| compound | symmetry | theory | E_mix (ref. In3Ga2As3Sb2 and In3Ga2P3Sb2, both I-4m2) [meV/atom] |
|---|---|---|---|
| In6Ga4As3P3Sb4 | C222 | GAM | 0.486 |